First-principles data

HSE06@PBE predicts that β-sodium disulfide(112̄0) (11.2 Å thick film) has a computed lowest direct bandgap of 2.332 eV.